DFT results

## In4ZnS3 in P2/c, No. 13
PET-OMAD-S (machine-learned potential) results
remark: without LO-TO splitting
highest zone-center phonon frequency: 204 cm-1

## AgCu5 in R32, No. 155
PBEsol results
remark: without LO-TO splitting
highest zone-center phonon frequency: 246 cm-1